Rb$_{2}$PoCl$_{6}$ (No. 87) / SG4 (remark: without LO-TO splitting) / highest Γ-point phonon frequency 281 cm⁻¹
Rb$_{2}$AgRhH$_{6}$ (No. 164), under biaxial strain of -4.5% in the (0001) plane, other dimensions fixed / DFT-r2SCAN / ΔE vs. the undeformed cell 10.85 meV atom⁻¹ / average in-plane stress (tensile positive) -2.629 GPa
hexagonal WSi2 (P6222), +1% uniaxial strain along [1-100] / DFT-r2SCAN / frequency of the lowest Γ-point optical mode (negative values denote imaginary frequencies) 158.9 cm⁻¹
Mg$_{2}$Zr$_{3}$O$_{8}$ (No. 12) / DFT-PBEsol / volume per atom 12.8 Å³/atom
LuCoIrGe2 (#119), biaxial ε_∥ = -0.75%, (001) plane / PET-OMat-S (machine-learned potential) / frequency of the lowest Γ-point optical mode (negative values denote imaginary frequencies) 88.82 cm⁻¹
Sr$_{2}$ZnO$_{3}$ (No. 62), +2% biaxial strain parallel to (100) / DFT-PBEsol / volume per atom 14.6 Å³/atom
LiFePb$_{2}$O$_{6}$ (No. 146) / optPBE-vdW / magnetic moment per atom 0.13 μ_B/atom
MoSn$_{2}$Se$_{6}$ (No. 12) / rVV10 / calculated energy band gap 0.00 eV
Sn2TiS3Se3 (P3m1) / HSE06+D3(BJ) / volume per atom 21.9 Å³/atom
TiPd$_{2}$Sn (No. 123) / PET-OMAD-S (machine-learned potential) / modulus of rigidity (Hill average) 34.90 GPa / VRH-averaged elastic modulus E 96.66 GPa / elastic tensor component C$_{11}$ 168.8 GPa / elastic tensor component C$_{12}$ 148.3 GPa / elastic tensor component C$_{13}$ 110.5 GPa / elastic tensor component C$_{33}$ 184.1 GPa
In$_{2}$Al$_{4}$AsSb$_{5}$ (No. 156) / DFT-HSE06 / calculated E$_{g}$ (direct) 0.460 eV / direction-averaged hole mass m$_{h}$ (harmonic mean) 0.167 m_e
ordered Hg$_{0.4}$Zn$_{0.6}$S (No. 160), -1% [11$\bar{2}$0] uniaxial strain / DFT-PBEsol / volume per atom 21.4 Å³/atom